Simulation summary

According to r²SCAN, Al3Sc (space group Pm-3m, No. 221) (L12 structure, in tension along [110], other stresses relaxed) has a shortest Al-Al distance (among the unstrained crystal's neighbours, at the highest stress) of 2.82 Å, a longest Al-Al distance (among the unstrained crystal's neighbours, at the highest stress) of 3.39 Å, a shortest Al-Sc distance (among the unstrained crystal's neighbours, at the highest stress) of 2.82 Å and a longest Al-Sc distance (among the unstrained crystal's neighbours, at the highest stress) of 3.39 Å.
At the scalar-relativistic PBE0 level, an isolated system of two neutral xenon atoms (lowest electronic state found, relative to the separate atoms) (remark: the same calculation in r2SCAN missed its lab check on noble gases' repulsion below 80 eV) shows an interaction energy (0.8 Å apart) of 826.0 eV, an interaction energy (0.9 Å apart) of 538.5 eV, an interaction energy (1 Å apart) of 358.5 eV, an interaction energy (1.1 Å apart) of 246.5 eV, an interaction energy (1.2 Å apart) of 174.6 eV and an interaction energy (1.3 Å apart) of 126.3 eV.
According to transition-state theory on r2SCAN+rVV10, one H2 molecule in GeS2 in non-crystalline form (at one cell's bottleneck, in a ring of 9 Ge and 9 S atoms, centred 2.64 Å from the nearest atom of the undisturbed glass, closest contact H to S 2.81 Å) (remark: not checked against measurements; a learned potential made the glass; one of the path's saddles is unconfirmed, so the barrier may be too low; uncertain by an order of magnitude or more; a real film may be far more permeable) has a log10 of the permeability in mol/(m s Pa) (that cell's, dilute gas, 25 °C) of -14.9, a log10 of the permeability in mol/(m s Pa) (that cell's, dilute gas, 200 °C) of -13.7 and a log10 of the permeability in mol/(m s Pa) (that cell's, dilute gas, 400 °C) of -13.0.
According to RPBE//rev-vdW-DF2, the AlCl adsorbate on Mo(111) (remark: the same calculation in rev-vdW-DF2 missed its lab check; some starts fell apart, so it may be short-lived) has an adsorption energy (negative if bound) of -3.05 eV and a formation energy (against Al(s), HCl(g) and H2(g)) of -2.71 eV.
At the r2SCAN+rVV10 level, Mo_5 on NH-terminated TiN(111), NH filling every site of the next N layer (unreacted with the surface) (remark: this method missed its lab check; rests on an intact structure that is metastable against reacting with the surface; an idealized termination) shows an energy of the heaped or upright form less the flat-lying form of -3.57 eV.
At the r²SCAN level, Ge (space group Fd-3m) (in tension along [110], other stresses relaxed) shows a transverse strain (perpendicular to the load and to [001], at 15% tensile strain) of 0.1 %, a transverse strain (perpendicular to the load and to [001], at 17.5% tensile strain) of 0.2 %, a transverse strain (perpendicular to the load and to [001], at 20% tensile strain) of 0.2 %, a transverse strain (perpendicular to the load and to [001], at 22.5% tensile strain) of 0.2 %, a transverse strain (perpendicular to the load and to [001], at 25% tensile strain) of 0.2 % and a transverse strain (perpendicular to the load and to [001], at 27.5% tensile strain) of 0.1 %.
At the PBEsol ΔSCF on r2SCAN geometries level, an Al atom (bonded to 5 O at 1.82 to 2.02 Å; 4.6 Å into the amorphous Al2O3 from the electrode's outer plane) in a stack of W(110)–amorphous Al2O3–W(110) junction with O added at an areal density of 6.2 nm⁻² (remark: atoms' shifts narrowly missed their lab check; one small model of the interface; the stack has a lower, rebuilt form; the shift's zero is unsure by a few tenths of an eV; the frozen core made Al's shifts 12% off in test molecules) shows a core-level Al 2p binding-energy shift (relative to the mean line 3 to 5.5 Å from the metal in the amorphous Al2O3) of 0.48 eV, an initial-state part of the Al 2p shift (relative to the mean line 3 to 5.5 Å from the metal in the amorphous Al2O3) of 0.36 eV and a final-state (screening) part of the Al 2p shift (relative to the mean line 3 to 5.5 Å from the metal in the amorphous Al2O3) of 0.12 eV.
According to transition-state theory on rev-vdW-DF2//r2SCAN+rVV10, the etch step (*N)SiF3 + HF(g) + NH3(g) → *NH + NH3(g) + SiF4(g) (HF breaking the last Si-N back bond, with NH3 as the proton's relay; once the site has reacted with 2 HF) on β-Si3N4(0001) with 6.0 OH and 6.0 NH per nm² (1.50 nm² cell) (remark: r2SCAN+rVV10 missed its lab check on barriers; a lower adsorbed state, with the proton already passed, may exist; a proton is already shared or passed in the adsorbed state; the surface is metastable, as it has a lower form) has a log10 of the rate constant of crossing the barrier in s⁻¹ (from the adsorbed state, 25 °C) of -7.5, a log10 of the rate constant of crossing the barrier in s⁻¹ (from the adsorbed state, 250 °C) of 1.0 and a log10 of the rate constant of crossing the barrier in s⁻¹ (from the adsorbed state, 600 °C) of 5.6.
At the LDA level, LaLuO3 crystallized in a perovskite lattice ((001) film at +1% biaxial strain, space group P21/m, pseudocubic axes a ≤ b) (remark: the same calculation in r2SCAN+rVV10 missed its lab check; r2SCAN+rVV10 missed a lab check of how strain shifts anatase's soft mode) shows a soft-mode frequency along a of 130 cm-1, a soft-mode frequency along b of 88 cm-1, a soft-mode frequency along c of 130 cm-1, a soft-mode share of the ionic permittivity along a of 0.20, a soft-mode share of the ionic permittivity along b of 0.38 and a soft-mode share of the ionic permittivity along c of 0.23.
At the rev-vdW-DF2 level, CH3CH on Al-terminated θ-CuAl2(001) (remark: this method missed its lab check) shows a formation energy (against CH4(g) and H2(g)) of 1.03 eV.
According to HSE06 on r2SCAN geometries, a Zn atom (neighbours O at 1.91, 2.00 and 2.08 Å; nearest metal Ga at 2.77 Å; 3.38 Å from the defect) at an O vacancy holding one H (charge 0; as H on metal; the missing O was bonded to 3 Ga; nearest metals Ga at 1.8 Å, Ga at 1.9 Å, Ga at 2.8 Å, Ga at 2.9 Å and Zn at 3.4 Å) in amorphous Ga-Zn mixed oxide with a molar Ga-to-Zn ratio of 5:1 (remark: not checked against measurements; a learned potential made the glass; the structure isn't a minimum in HSE06; the isotropic part lacks core polarization; this form is never the stable one in HSE06) has an isotropic ⁶⁷Zn hyperfine coupling of 270 MHz, a principal ⁶⁷Zn hyperfine value (smallest in size) of 260 MHz, a principal ⁶⁷Zn hyperfine value (middle in size) of 261 MHz and a principal ⁶⁷Zn hyperfine value (largest in size) of 289 MHz.
According to HSE06, O-site N (NO) in anatase (TiO2) (charge +2, spin 1/2, about Cs symmetry, nucleus: Ti with 5 O at 1.84 to 1.96 Å and 1 N at 2.08 Å, 2.08 Å from the atom with the most spin) (remark: this charge is never the stable one) has a net p spin on the atom (in its PAW sphere) of -0.002 electrons and a net d spin on the atom (in its PAW sphere) of -0.011 electrons.
At the scalar-relativistic r2SCAN level, an isolated system of two neutral krypton atoms (lowest electronic state found, the interaction energy over the bare nuclei's repulsion) (remark: this method missed its lab check on noble gases' repulsion below 80 eV) shows a screening function (0.3 Å apart) of 0.133, a screening function (0.35 Å apart) of 0.105, a screening function (0.4 Å apart) of 0.0836, a screening function (0.45 Å apart) of 0.0674, a screening function (0.5 Å apart) of 0.0558 and a screening function (0.6 Å apart) of 0.0369.
At the a collision-limit estimate on r2SCAN-D4//PBE0-D3(BJ) level, the gas-phase reaction CuCl(N2) → CuCl + N2 (remark: not checked against measurements) shows a log10 of an upper bound on the high-pressure rate constant in s⁻¹ (200 °C) of 1.2, a log10 of an upper bound on the high-pressure rate constant in s⁻¹ (300 °C) of 3.9 and a log10 of an upper bound on the high-pressure rate constant in s⁻¹ (400 °C) of 5.8.
At the HSE06 on r2SCAN+rVV10 geometries level, NaCl-type GaN with 8.33% Li and 8.33% Nb substitution on the cation sublattice (stress-free, one quasi-random Ga40Li4Nb4N48 cell) (remark: this method missed its lab check) shows a calculated band gap (counting any defect levels) of 2.52 eV.
According to r2SCAN+rVV10, the reaction Si-O + HF → Si-F + H-O of one molecule with one Si-O bond in SiO2 in non-crystalline form (at one 1.63 Å bond picked as typical, with the attacked Si bonded to 4 O, and the leaving O to 2 Si at an angle of 128° to the bond, with the molecule beside it, before it reacts) (remark: a learned potential made the glass) has a distance from the attacked Si to the leaving O of 1.63 Å, a distance from the attacked Si to the molecule's F of 3.61 Å, a distance from the molecule's F to the transferred H of 0.94 Å and a distance from the leaving O to the transferred H of 3.84 Å.
At the rev-vdW-DF2//r2SCAN+rVV10 level, the reaction N-H* + Hf(NMe2)4 → N-Hf(NMe2)3* + HNMe2 (first ligand exchange) on aminated monoclinic HfO2(001), with 3.8 bridging NH2 and 3.8 bridging OH per nm² (1.06 nm² cell) (remark: r2SCAN+rVV10 missed its lab check on barriers) shows an activation barrier (from the adsorbed state) of 0.55 eV, a transition-state energy (relative to the separated reactants) of -0.41 eV, a reverse barrier (from the adsorbed products) of 0.67 eV and an overall barrier (largest rise from any state to a later one, desorption included) of 0.55 eV.
According to LDA, a 4-layer stack of BN in Ab Bc Ca Ab stacking (sites lettered from the bottom, anions in capitals, in an applied vertical field D/ε0, positive upward, atoms held fixed, steps are vacuum above minus below, without the applied field's own drop) (remark: not checked against measurements) has an electrostatic potential step at 2 V/nm of 2112.7 mV.
According to r²SCAN, Al-site Ir (IrAl) in α-Al2O3 (in its lowest form at each charge) (remark: not checked against measurements) has a transition level above valence band (+2/+1) of 0.58 eV, a pressure coefficient of the transition level's height above the valence band (+2/+1) of -9 meV/GPa and a pressure coefficient of the transition level's depth below the conduction band (+2/+1) of 58 meV/GPa.
According to r2SCAN + SOC, Hg (space group P6/mmm, No. 191) (r2SCAN structure) (remark: the lattice has imaginary phonons at 295 K in one or more functionals) has a mean Fermi velocity of 11.8 ×10⁵ m/s.
At the HSE06 on r2SCAN+rVV10 geometries level, wurtzite AlN with Gd on 8.33% of the cation sites ((0001) film at 0% biaxial strain, one quasi-random Al44Gd4N48 cell) (remark: this method missed its lab check; 4f levels left out) shows a calculated band gap (counting any defect levels) of 4.82 eV.
According to r²SCAN, an O atom (bonded to 3 In; 3.04 Å from the defect) at an O vacancy (charge 0; the missing O was bonded to 4 In; nearest metals In at 2.0 Å, In at 2.0 Å, In at 2.5 Å, In at 3.0 Å and Zn at 3.4 Å) in amorphous In-Ga-Zn-O (In:Ga:Zn = 10:1:1) (remark: not checked against measurements; a learned potential made the glass; it may ionize in a larger cell; with the core hole its sign may differ) has an initial-state O 1s binding-energy shift (relative to its element's mean in the defect-free film) of -0.42 eV and an initial-state O 1s binding-energy shift (relative to the same atom without the defect) of 0.20 eV.
According to HSE06, a N interstitial defect (N_{i}) in monoclinic ZrO2 (charge -2, spin 1/2, about C1 symmetry, nucleus: O with 3 Zr at 2.05 to 2.19 Å and 1 N at 2.20 Å, 2.2 Å from the atom with the most spin) (remark: this charge is never the stable one) has a net p spin on the atom (in its PAW sphere) of 0.148 electrons.
At the transition-state theory on r2SCAN+rVV10 level, the reaction SiH4(g) → SiH3* + H* (dissociative adsorption; SiH3 goes to the Si rest atom and H to the Si adatom) at an adatom and the nearest rest atom (bare Si and bare Si) on clean Si(111)-2x2, adatom model (1.54 nm² cell) (remark: this method missed its lab check on barriers) shows a log10 of the rate of crossing the barrier in s⁻¹ (from the gas at 1 Torr, per free site, 400 °C) of -0.3, a log10 of the rate of crossing the barrier in s⁻¹ (from the gas at 1 Torr, per free site, 600 °C) of 0.6, a log10 of the rate of crossing the barrier in s⁻¹ (from the gas at 1 Torr, per free site, 800 °C) of 1.3, a log10 of the rate of crossing the barrier in s⁻¹ (from the gas at 1 Torr, per free site, 1000 °C) of 1.7, a log10 of the rate constant of crossing the barrier in s⁻¹ (from the adsorbed state, 400 °C) of 6.1 and a log10 of the rate constant of crossing the barrier in s⁻¹ (from the adsorbed state, 600 °C) of 7.3.